DFT results

When TaP in I4₁md ((100) plane strained biaxially by +3%) is calculated with LDA, the E_strain is 28.31 meV atom⁻¹ and the average of the two in-plane principal stresses (tension taken as positive) is 9.963 GPa.

We ran MACE-MPA-0 (machine-learned potential) on KLaIn₂Cl₆ in R3 and found that its lowest ω_opt(Γ) (< 0 if imaginary) is 24.67 cm^-1.

We ran N12 on YAl₂BP₄ in Imm2 and found that its density of electronic states g(E) within roughly 0.2 eV on either side of the Fermi level is 0.296 states/eV per atom.

We ran HSE06+D3(BJ) on C10H10AgN2S8 in P-1 and found that its formation enthalpy is 0.0 eV atom⁻¹.

We ran r2SCAN on BaMgAg5P2 in P4/mmm and found that its calculated E_gap is 0.0 eV.

When Mn₂Ir₄TlAl in P4/mmm is calculated with PBEsol (remark: not the ground state), the bulk modulus K is 224 GPa.

We ran r2SCAN on Pd₃Se₄ in C2/m and found that its formation enthalpy is -0.3 eV atom⁻¹.

We ran r2SCAN on RuAlC in P2₁/m and found that its density of electronic states g(E) within roughly 0.4 eV on either side of the Fermi level is 0.325 states/eV per atom.

We ran PBEsol on CrSeO₆ in P4/mmm and found that its density of electronic states g(E) within roughly 0.2 eV on either side of the Fermi level is 0.513 states/eV per atom.

When V₅Mo₃ in P4/mmm (uniaxially strained by +1.2% along [001]) is calculated with CHGNet 0.3.0 (machine-learned potential), the V/N is 14 Å³/atom.

We ran PBEsol on D019 Ti3Sn in P63/mmc and found that its V/N is 17 Å³/atom.

When VPt₂SSe₅ in P3m1 (without spin polarization) is calculated with mBEEF (remark: doubtful: it includes the strain energy of another functional's geometry), the energy relative to the ferromagnetically initialized configuration is 515.2 meV per V atom.